Simulation summary

Formula  Symmetry  Case  Functional  Remark  Result
amorphous SiO₂ with an areal fluorine density of 4.1 atoms/nm²  -  etch step (*O)2SiF2 + CHF3(g) → (*O)SiF3 + *OCHF2 (CHF3 breaking the Si-O back bond; once the site has reacted with 1 HF), reacting Si: initial d(Si-F) = 1.56, 1.57 Å, d(Si-O) = 1.60, 1.60 Å, 1.60 Å bond broken, 1.45 nm² supercell  transition-state theory on r2SCAN+rVV10  this method missed its lab check on barriers; one patch of a glass that a learned potential made; one site of one small amorphous model; the surface is metastable, as it has a lower form  log10 of the rate of crossing the barrier in s⁻¹ (from the gas at 1 Torr, per free site, 25 °C) -34.1; log10 of the rate of crossing the barrier in s⁻¹ (from the gas at 1 Torr, per free site, 250 °C) -18.9; log10 of the rate of crossing the barrier in s⁻¹ (from the gas at 1 Torr, per free site, 600 °C) -10.6; log10 of the rate constant of crossing the barrier in s⁻¹ (from the adsorbed state, 25 °C) -29.2; log10 of the rate constant of crossing the barrier in s⁻¹ (from the adsorbed state, 250 °C) -11.5; log10 of the rate constant of crossing the barrier in s⁻¹ (from the adsorbed state, 600 °C) -2.0
H₃O⁺-mediated Si–Ge bond hydrolysis in SiH(GeH₃)(OH)–GeH₃ (SiGe cluster model) in aqueous solution  -  reactants plus 3 explicit H2O, etchant conc. 1 M, direct non-adduct route  ωB97M-V/C-PCM//B3LYP-D4  this method missed its lab check; in ωB97M-V/SMD it lies below a neighboring minimum, so is no barrier from that side; probably too high, as the hydronium must stay beside the bond  Gibbs energy of the second transition state relative to the separated reactants (2 H transfers, 25 °C) 125.4 kJ/mol
one additional H atom incorporated in an amorphous W₂C matrix  -  mean of the model structures  r2SCAN on a learned potential's geometries  a learned potential made the glass; too high, as those sites weren't relaxed in DFT  median energy of its other sites above the most stable 0.84 eV
gaseous AlCl(NCO)  -  name: chloro(isocyanato)aluminium  binary-encounter-Bethe (BEB) theory on G0W0 levels//ωB97X-D3(BJ)  this method missed its lab check  peak total electron-impact ionization cross section 10.8 Å²
HfSiO₄  #141  complex of hafnium-site lanthanum and hafnium-site yttrium, charge 0, spin 1, about C1 symmetry, nucleus: Hf with 8 O at 2.03 to 2.29 Å, 2.09 Å from the atom with the most spin  PBEsol on HSE06 geometries  the defect's images may have set the spin's place  net spin on the atom (in its Voronoi cell) -0.008 electrons
a-GaZnO (Ga:Zn = 2:1)  -  Ga atom (neighbours O at 1.88, 1.89, 1.91 and 2.34 Å; H at 1.58 Å; nearest metal Zn at 2.75 Å; 1.58 Å from the defect) at interstitial H (charge -1; as H on metal; nearest metals Ga at 1.6 Å, Zn at 1.9 Å, Ga at 3.0 Å, Ga at 3.3 Å and Ga at 3.6 Å)  r²SCAN  not checked against measurements; a learned potential made the glass; usually not the lowest form at this charge; includes a lasting rearrangement of the glass; without the cell's charged background, about 0.2 eV higher per unit of positive charge; with the core hole its sign may differ  initial-state Ga 1s binding-energy shift (relative to its element's mean in the defect-free film) 0.18 eV; initial-state Ga 1s binding-energy shift (relative to the same atom without the defect) 0.09 eV
aminated monoclinic HfO2(001), with 3.8 bridging NH2 and 3.8 bridging OH per nm²  -  surface N atom (bonded to 2 H and Hf, and to N of the adsorbate; 1.1 Å above the adsorbate-free surface's top heavy atom) beside reacted NF3 (split into F2N (on N) and F (on Hf)), coverage 0.95 per nm²  r2SCAN ΔSCF on r2SCAN+rVV10 geometries  its lab check passed, but had no case like this; the surface is metastable, as it has a lower form; other products may be lower  core-level N 1s binding energy (from the vacuum level of the adsorbate-free surface, calibrated to one measured line) 406.17 eV
Mo₃Al  #223  calcium diffusion by exchange with a vacancy, Mo sublattice, paired with V_Mo, rich limits at the elemental references or the onset of spontaneous vacancy formation, other compounds not considered  r²SCAN  this method missed its lab check; an upper bound; diffusion in real samples may be far faster  activation energy of diffusion with equilibrium vacancies (Mo-rich) 6.07 eV; activation energy of diffusion with equilibrium vacancies (Al-rich) 5.72 eV
six-coordinate site of α-AlF₃(011̄2)  -  reaction Al* + F* + SiBr4(g) → AlBr* + SiFBr3(g) at a top Al atom (originally bonded to 6 F), surface unit cell of 1.92 nm²  RPBE//r2SCAN+rVV10  not checked against measurements  reaction energy of the ligand's uptake 0.02 eV
tetragonal rutile SnO₂  -  complex of oxygen-site fluorine and tin-site indium, charge +1, spin 1/2, about Cs symmetry, nucleus: Sn with 6 O at 2.00 to 2.17 Å, 2.17 Å from the atom with the most spin  PBEsol on HSE06 geometries  -  net spin on the atom (in its Voronoi cell) -0.005 electrons
unsupported single-layer h-BN containing one N monovacancy (V_N) with a single Cl atom on it  -  faces of the relaxed defect differ, and one is labelled the upper face  transition-state theory on HSE06-D3(BJ) on r2SCAN+rVV10 geometries  not checked against measurements; the atom probably desorbs more easily than it passes; assumes that the spin changes freely; rough, by a factor of ten or more; no tunnelling  log10 of the rate of crossing the barrier through the sheet in s⁻¹ (from where it lands from above, 25 °C) -77.9; log10 of the rate of crossing the barrier through the sheet in s⁻¹ (from where it lands from above, 400 °C) -27.8
short-circuited Pt(111)/wurtzite AlN(0001)/Pt(111) capacitor  -  8 cation planes thick, fcc Pt strained to fit the film, abrupt single-domain model, with 1/3 H added for each outermost cation at its top interface, polarized toward the top interface  LDA on r2SCAN+rVV10 geometries  not checked against measurements; an electrode reconstructed; an electrode reconstructed in the reference capacitor  shift of the top interface's electron barrier from the stoichiometric interface's -0.09 eV
near-interface V_Ga at Al₂O₃/In₀.₅Ga₀.₅As(110)  -  1.0 Å from interface 1 toward the In₀.₅Ga₀.₅As bulk, top (110) In₀.₅Ga₀.₅As/Al₂O₃ boundary, bonds to 3 As + 1 O  HSE06  one site in one model; the carrier is trapped on other atoms nearby  net spin moment (charge state -2) 1 μB; shortest distance across the vacancy, O-As (charge state -2) 3.10 Å; largest Hirshfeld spin of one atom, on In (charge state -2) 0.47 μB
Si(100)-(2×1):H with one H per dimer atom  -  etch step (*Si)2(*SiH)Si• + HF(g) → (*Si)2(*SiH)SiF + H(g) (the dangling bond taking F from HF), 1.18 nm² supercell  r2SCAN+rVV10  its k-points omit Γ, so the gap may be too wide  calculated gap of the thin slab with its surface states (before the step) 1.13 eV; calculated gap of the thin slab with its surface states (after the step, with any gaseous product gone) 1.65 eV
TiSi₂O₆ glass  -  reaction Si-O + H2O → Si-OH + H-O of one molecule with one Si-O bond, single representative site, bond length 1.61 Å, bond angle 139° at the leaving O, nearest neighbors 4 O for the attacked Si and 1 Si and 1 Ti for the leaving O  r2SCAN+rVV10  this method missed its lab check on reaction energies; a learned potential made the glass; other bonds change too; the search is unsure in glasses with a metal; the attacked bond doesn't fully break; counted from a lower form of the glass  reaction energy (from the free gas and the empty glass, negative if favourable) 0.13 eV
initially bare InP(110), after adsorbing 2.7 F per nm²  -  1.47 nm² cell  r2SCAN+rVV10  a rebuilt layer, which a real surface needn't reach; from a provisional projection  mean F-In ICOHP (added F bonded to 1 In) -5.41 eV; mean F-In bond order ICOBI (added F bonded to 1 In) 0.62
Ir atom dissolved interstitially in amorphous MgSiO₃  -  charge -1, Fermi level at the gap centre, ⟨lowest-energy site⟩ averaged over the simulation cells  r²SCAN  not checked against measurements; a learned potential made the glass  solution energy (against bulk Ir) 4.41 eV; solution energy (against a free Ir atom) -2.69 eV
prereaction complex for gas-phase formation of TaCl₃F₂ and HF from TaCl₂F₃ and HCl by protonolysis  -  singlet state  ωB97M-V//ωB97X-D3(BJ)  not checked against measurements  enthalpy at 298 K relative to the separated reactants -21.6 kJ/mol
amorphous InGaZnO₄ surface with 6.9 OH groups per nm²  -  band of the antisymmetric Zn-O stretch of O bonded to Al and two Zn (mixed with the skeletal bend at Al bonded to two Cl and two O; one mode per cell) at the reacting site before the step O-AlCl2* + H2O → O-AlCl(OH)* + HCl (earlier: AlCl3 monomer binds at O-H and loses Cl as HCl), 1.2 nm² supercell  PBEsol  such values missed their lab check in r2SCAN+rVV10; one small patch, and a learned potential made the glass  harmonic wavenumber 464 cm-1
polar orthorhombic (Pca21) HfO2 with Ba on 3.12% of the cation sites and Mo on 3.12% of the cation sites  -  stress-free, one quasi-random Hf30BaMoO64 cell, single domain, axis 1 the long one and 3 along the polarization as counted from fluorite  r²SCAN  not checked against measurements; functionals disagree widely  piezoelectric constant d33,f of a clamped film (along c) -4.75 pm/V
a shorted capacitor of wurtzite Al0.67Sc0.33N (0001) on Mo(110) and under Ti-ended TiN(111)  -  8 cation planes thick, ordered alloy with zigzag chains of the rarer cation, bcc Mo and rock-salt TiN strained to fit the film, abrupt single-domain model, polarized away from the top interface  LDA on r2SCAN+rVV10 geometries  the same calculation in HSE06 missed its lab check; the top electrode is strained by up to 5.6%  electron barrier (interface that the polarization points away from) 0.48 eV; electron barrier (interface that the polarization points toward) 1.14 eV; hole barrier (interface that the polarization points away from) 2.34 eV; hole barrier (interface that the polarization points toward) 1.69 eV
GaP (F-43m) with C replacing 3.12% of the Ga atoms (7.7×10²⁰ cm⁻³)  -  periodically repeated neutral dopants, lattice constants fixed at the undoped r2SCAN values, no SOC  LAK on r2SCAN geometries  not checked against measurements; the conduction band edge is ill-defined  shift on doping of the lowest level into which the conduction band edge splits (majority spin) -0.115 eV; spectral weight of the lowest level into which the conduction band edge splits (majority spin) 46 %; shift on doping of the second-lowest level into which the conduction band edge splits (majority spin) 0.079 eV; spectral weight of the second-lowest level into which the conduction band edge splits (majority spin) 38 %
bare Ir(111)  -  band of the C-H stretch of CH2 bonded to C and Ir (the lower in wavenumber of 2 such; one mode per cell) at the reacting site after the step ZnEt* → Zn* + Et* (earlier: ZnEt2 dissociates at its bond to Et), 1.0 nm² cell  r2SCAN+rVV10  the product may have lower forms  mean length of the stretching bonds 1.100 Å
amorphous In-Ga-Zn oxide (In:Ga:Zn = 4:2:3)  -  Zn atom (bonded to 4 O; 4.00 Å from the defect) at an O vacancy with one H 3.5 Å away (charge -1; as H on metal; the missing O was bonded to 3 In and 1 Zn; the metals nearest to the vacant site are In at 1.9 Å, In at 2.2 Å, In at 2.2 Å, In at 2.4 Å and Zn at 2.9 Å)  r²SCAN  such values missed their lab check; a learned potential made the glass; it may ionize in a larger cell; metals trap two of the electrons, and in HSE06 such forms are almost never as stable as charge +1; the sign means little, as η is near 1  quadrupole coupling C_Q of ⁶⁷Zn -17.8 MHz; field-gradient asymmetry η 0.93